First-principles data

## Mn2PtPdNi4 [#47]
r2SCAN results
calculated band gap: 0.0 eV

## InAl2PAs2 [#119], P = 2 GPa
r2SCAN results
unit cell dimension a: 4.028 Å
c lattice constant: 17.11 Å
density: 4.183 g cm⁻³
avg. NN distance rNN: 2.439 Å
shortest As nearest-neighbour distance: 2.432 Å
d_max from As to its first coordination shell: 2.583 Å

## In2Al3P2As3 [#160], P = 2 GPa
HSE06 results
calculated lowest direct bandgap: 1.773 eV

## ordered W0.25Mo0.75S2 [#25]
LDA results
remark: doubtful
average electron effective mass: 0.70 m0